DFT results

At the ωB97X-D3(BJ) level, the gas-phase reaction Ir(C2H4)(acac) + CH3OH → IrH(C2H4)(CH3O)(acac) (acac: acetylacetonate) shows a O-H distance (broken bond, in the product) of 2.92 Å, a O-H Mayer bond order (broken bond, in the product) of 0.03, a Ir-O distance (new bond in the product) of 1.94 Å, a Ir-O Mayer bond order (new bond in the product) of 0.82, a Ir-H distance (new bond in the product) of 1.53 Å and a Ir-H Mayer bond order (new bond in the product) of 0.96.

According to ωB97X-D3(BJ), the transition state of the gas-phase oxidative addition Rh(C2H4)2(acac) + CH3OH → RhH(C2H4)2(CH3O)(acac) (singlet path; acac: acetylacetonate) has a O-H distance (breaking bond) of 1.50 Å, a O-H Mayer bond order (breaking bond) of 0.28, a Rh-O distance (forming bond) of 2.07 Å, a Rh-O Mayer bond order (forming bond) of 0.51, a Rh-H distance (forming bond) of 1.55 Å and a Rh-H Mayer bond order (forming bond) of 0.64.